MACE-MPA-0 (machine-learned potential) predicts that antimony(V) selenide (Sb2Se5) (C2/c) has a formation energy from the elements of 0.0 eV per atom. r2SCAN+D3(BJ) gives N2SeS2O2 (C2/c) (at 1 GPa) a theoretical smallest valence-to-conduction band gap at the same k-point of 1.600 eV. PET-OMat-S (machine-learned potential) gives ordered InP0.8Sb0.2 (I-4) a bulk modulus B of 52 GPa. r2SCAN+SOC predicts that Nb6TaZn (I4/mmm) has a DOS near EF (about ±0.2 eV) of 1.150 states/eV per atom. PBEsol gives TaCuGe (P4/nmm) an elastic stiffness coefficient c33 of 288.3 GPa, an elastic stiffness coefficient c44 of 67.27 GPa, a ħω_p (directional average) of 2.622 eV, an in-plane Drude plasma frequency of 2.555 eV, an ωp ∥ c of 2.750 eV and a directionally averaged resistivity–mean free path product of 31.45 10⁻¹⁶ Ω m². HSE06 gives CoPt2Al4 (R-3m) (remark: without LO-TO splitting) a highest-frequency Γ mode without LO–TO splitting of 348 cm-1. HSE06 gives ScGeSe3 (Cmc21) (-0.5% biaxial strain in the (010) plane) a theoretical band gap Eg of 0.0 eV. Experiment gives unstrained InGaO3 (β-Ga2O3 type, C2/m) a band gap of 3.3 eV (approximate). LDA gives hexagonal InGaO3 (P63/mmc) (+1.6% biaxial strain in the (11-20) plane, other dimensions held) a theoretical band gap Eg of 1.2 eV. HSE06 gives TaPdCu (P-6m2) an elastic stiffness coefficient c13 of 98.54 GPa, an elastic stiffness coefficient c33 of 425.3 GPa, an elastic stiffness coefficient c44 of 36.53 GPa, a polycrystalline Poisson's ratio ν (Hill average) of 0.357, a vL (polycrystal) of 4.649 km/s and a vt (polycrystal) of 2.194 km/s. r2SCAN+rVV10 predicts that Sn2Ge2Se3Te (Pm) (under uniaxial strain of +4.5% in the [010] direction) has a longest Ge–neighbour distance in the first coordination sphere of 2.773 angstrom and a mean transverse strain ε_trans of -1.736 %. LDA predicts that CaSnF6 (Fm-3m) has a formation energy from the elements of -3.3 eV per atom. MACE-MPA-0 (machine-learned potential) predicts that Ca2AuPd (P4/mmm) has a GH of 22.81 GPa, a Young's modulus (Voigt–Reuss–Hill average) of 59.63 GPa, an elastic stiffness coefficient c11 of 83.12 GPa, an elastic stiffness coefficient c12 of 33.30 GPa, an elastic stiffness coefficient c13 of 38.29 GPa and an elastic stiffness coefficient c33 of 78.32 GPa.